{"compound": "Na2ClBr", "space_group": "R-3m", "system": "(11-20) surface, 4.0 Å film", "method": "PBE+D4", "EA [eV]": 2.10}
{"compound": "Al5 Cu3 Rh2(010) slab", "space_group": "Cm", "system": "slab thickness = 8.2 Å", "method": "r²SCAN", "remark": "doubtful: it includes the strain energy of another functional's geometry", "surface energy [J m⁻²]": 1.69}
{"compound": "Au2 Ga3 Pt1", "space_group": "C2", "method": "GGA-PBEsol", "V/N [Å^3/atom]": 17.6}
{"compound": "Mg5 O6 Zn1", "space_group": "C2/m", "system": "N-for-O substitution (NO) (next to 4 Mg and 2 Zn), 1 of 12 replaced", "method": "vdW-DF2", "total magnetization of the cell [μB]": 1, "largest local magnetic moment (spin contribution) [μB]": 0.536}
{"compound": "SnSiGe2", "space_group": "P63mc", "method": "GGA-PBEsol", "a-axis lattice constant [angstrom]": 4.123, "c-axis length [angstrom]": 13.55, "crystal density [g/cm3]": 4.861, "mean nearest-neighbor separation [angstrom]": 2.479, "d_min (non-H atoms only) [angstrom]": 2.426}
{"compound": "Al4 N6 Sc1 Y1", "space_group": "Pm", "method": "mBJ", "conduction-band effective mass [mₑ]": 0.45}
{"compound": "ordered Al₀.₇₅In₀.₂₅", "space_group": "R-3m", "system": "(111) biaxial strain, ε_∥ = -1.5%", "method": "GGA-PBE", "DOS near E_F (about ±0.4 eV) [states/eV per atom]": 0.438}
{"compound": "vanadium trichloride (VCl₃)", "space_group": "R-3", "system": "2D form, number of layers: 2", "method": "PBE+D3(BJ)", "DOS near E_F (about ±0.2 eV) [states/eV per atom]": 0.958, "spin polarization around the Fermi energy [%]": 100, "largest local magnetic moment (spin contribution) [μB]": 1.793}